Computed values

According to DFT-PBEsol, monoclinic Ta2Nb2Si3Ge (space group Pm) has a DOS within ~0.4 eV of E_F of 0.431 states/eV per atom. According to DFT-PBE, tetragonal ordered Al0.5Ga0.5P (space group P-4m2) (3/3 SL) has a G_VRH of 49.26 GPa, a polycrystalline Young's modulus (Hill) of 122.5 GPa, a Poisson's ratio (Voigt–Reuss–Hill average) of 0.244, a H_V (empirical estimate) of 7.438 GPa, a longitudinal sound velocity v_l (polycrystalline) of 6.785 km s⁻¹ and a speed of sound (shear waves, polycrystal) of 3.949 km s⁻¹. According to WC, Sc4AlInN6 (space group Pmmm) (1 + 1 superlattice) (remark: doubtful) has a hole effective mass (harmonic mean over directions) of 0.438 m_0. According to PET-OMat-S+D3(BJ) (machine-learned potential), trigonal CdZn3Se2Te2 (space group P3m1) has an average volume per atom of 26.9 Å³ per atom. At the DFT-PBEsol level, trigonal Hg2Zn2SeSTe2 (space group P3m1) (2/2 SL) shows an E_f of -0.32 eV/atom. According to DFT-PBEsol, orthorhombic W2Re (space group Fmmm) has an average volume per atom of 15.4 Å³ per atom. At the DFT (LDA) level, a 2D sheet of ordered AlSe0.5S0.5 (parallel-stacked bilayer, Se on top of S) shows an ionization potential (IP) of 5.79 eV. At the PET-OMAD-S (machine-learned potential) level, trigonal Hg4TeSSe2 (space group P3m1) (1/1 SL) shows a second-order elastic constant C44 of 11.43 GPa, a Poisson's ratio (Voigt–Reuss–Hill average) of 0.379, a longitudinal sound velocity v_l (polycrystalline) of 2.849 km s⁻¹, a speed of sound (shear waves, polycrystal) of 1.256 km s⁻¹ and a Debye temperature from elastic constants of 136.9 K. According to DFT-PBE, tetragonal Mg2RbAgF6 (space group P4/mmm) (2/2 SL) has a calculated density of 4.446 g/cm^3, a mean NN distance of 2.179 Å, a lattice parameter along the a axis of 4.051 Å, a lattice parameter c of 16.20 Å, an average distance between Ag and its 12 nearest neighbours of 2.832 Å and an average distance between Rb and its 12 nearest neighbours of 2.897 Å. At the DFT (LDA) level, rhombohedral B4AsPSb2 (space group R3m) (1/1 SL) shows an E_f of 0.19 eV/atom. According to DFT-r2SCAN, rhombohedral ordered NbMo1.5W1.5 (space group R-3m) (2/2 SL) has an average volume per atom of 16.3 Å³ per atom. According to LDA (VWN), hexagonal Y2Fe2CuNi6Pt (space group P-6m2) (1/1 SL) has a DOS within ~0.4 eV of E_F of 1.004 states/eV per atom, a spin polarization ratio near the Fermi energy of -37.44 % and a max. atomic spin moment m_s of 2.494 μB.